Computed values

Q: What does SevenNet-l3i5 (machine-learned potential) give for Al7N2P5 [R3m]?
A: The ΔE_f is -0.6 eV atom⁻¹.